Simulation summary

Within HSE, Mn3VS6 (space group R3) is found to have a calculated band gap of 0.00 eV.
tetragonal Mn2Sb (space group P4/nmm) was studied in r²SCAN, where its log moment slope with log volume equals 0.61 and its hydrostatic bulk modulus equals 47.9 GPa.
Y2CoPt (space group Amm2) was studied in r²SCAN, where its nearest neighbours (Co–Pt) equals 2.60 Å, its nearest neighbours (Y–Pt) equals 2.92 Å and its nearest neighbours (Y–Co) equals 2.94 Å.
Measurements on Ca3B2N4 (phase not stated) find a formation enthalpy of -1062.1 kJ/mol (298 K, oxide melt solution calorimetry). Within r²SCAN, Ca3B2N4 (space group Pnnm) is found to have a formation energy of -1.36 eV/atom.
Within r2SCAN+rVV10, K4PaPu3S8 (space group R-3m) is found to have a resistivity times mean free path along worst axis of 329 ×10⁻¹⁶ Ω m² and a spin polarisation of current of 100 %.
Within r²SCAN, ScCo2RuC (space group P4/mmm) is found to have a formation energy of -0.24 eV/atom.
Within r²SCAN, ZrNiSi2 (space group Immm) is found to have a nearest neighbours (Ni–Si) of 2.21 Å, a nearest neighbours (Si–Si) of 2.27 Å, a nearest neighbours (Zr–Si) of 2.70 Å and a nearest neighbours (Zr–Ni) of 2.89 Å.
Mg4NiIn (space group Immm) was studied in r²SCAN, where its elastic constant (C44) equals 35.2 GPa, its elastic constant (C55) equals 15.8 GPa and its elastic constant (C66) equals 11.8 GPa.
The 193Ir Mössbauer spectrum of La8Rh3Ir (space group Cm) was studied in r²SCAN, where its isomer shift against Ir metal (Ir) equals 3.22 mm/s.
LaMgPd2 (space group Pmmn) was studied in r²SCAN, where its interband ε2 (0.5 eV) equals 42, its interband ε2 (0.75 eV) equals 39, its interband ε2 (1 eV) equals 37, its interband ε2 (1.25 eV) equals 30, its interband ε2 (1.5 eV) equals 24 and its interband ε2 (2 eV) equals 12.
Rb4Ce3ThS8 (space group R-3m) was studied in r2SCAN+rVV10, where its sizes of spin moments (with spin-orbit coupling, Ce) equals 1.03 μB.
Within HSE, Ba2V2OSe2F2 (space group I4/mmm) is found to have a calculated least direct gap of 2.59 eV.
LaYAu2Bi4 (space group P4mm) was studied in r2SCAN+rVV10, where its absorption of a small sphere in water (400 to 700 nm) equals 14 μm²/μm³ and its absorption of a small sphere in water (700 to 1350 nm) equals 4.0 μm²/μm³.
Within r²SCAN, Ba3Cu3Ga8 (space group Immm) is found to have a resistivity times mean free path along worst axis of 34.1 ×10⁻¹⁶ Ω m².
AcMgPuO6 (space group P312) was studied in r²SCAN, where its sizes of spin moments (with spin-orbit coupling, Pu) equals 1.07 μB and its net spin moment (with spin-orbit coupling) equals 0.97 μB per formula unit.
Within r2SCAN+rVV10, Y5GaS9 (space group P-1) is found to have a volume of 25.3 Å³/atom.